DFT results

| Formula | Space group | Theory | Result |
|---|---|---|---|
| rhombohedral Bi2Au3Pd | R-3m | r2SCAN meta-GGA | density 14.66 g/cc; E_hull (compound itself excluded from the hull) 89 meV/atom; cohesive energy Ec 3.17 eV per atom; density of states at the Fermi level 0.52 per eV per atom |
| monoclinic Mn3Cu4O8 | P2/m | r2SCAN meta-GGA | largest local moment 3.30 Bohr magnetons; net magnetization 0.57 T |
| Ti2Ni3Sn2 | P-4m2 | DFT (PBE) | net magnetic moment μ 0.00 Bohr magnetons per atom |
| tetragonal Co2BaCsO6 | P4/nmm | r2SCAN meta-GGA | cell volume per atom 13.0 Å3/atom |
| CsFeO2 | P212121 | r2SCAN meta-GGA | net magnetic moment μ 0.00 Bohr magnetons per atom |
| NaCuMn2F8 | P-1 | r2SCAN meta-GGA | ΔEf -2.66 eV per atom |
| Ca6Sn2Ge | P-62m | r2SCAN meta-GGA | density 3.30 g/cc; E_hull (compound itself excluded from the hull) 34 meV/atom; cohesive energy Ec 3.26 eV per atom |
| LiMgNiH6 | F-43m | r2SCAN meta-GGA | frequency of the softest optical mode at the Brillouin-zone center 197 1/cm; maximum zone-center phonon frequency without the nonanalytic correction 1814 1/cm |
| tetragonal CuNi4LiSi2 | P4/mmm | r2SCAN meta-GGA | cell volume per atom 10.5 Å3/atom |
| rhombohedral Ga2Fe15Ce2 | R-3m | DFT (PBE) | largest local moment 2.31 Bohr magnetons; net magnetization 1.32 T; magnitude of the spin polarization at the Fermi level 4 % |
| hexagonal zirconium oxide sulfide | P6_3mc | DFT (PBE) | net magnetic moment μ 0.00 Bohr magnetons per atom |
| trigonal Eu2PH2 | P-3m1 | r2SCAN meta-GGA | largest local moment 6.40 Bohr magnetons; net magnetization 0.00 T; magnitude of the spin polarization at the Fermi level 0.0 %; FM stabilisation energy against the most favourable competing order -12 meV per magnetic atom |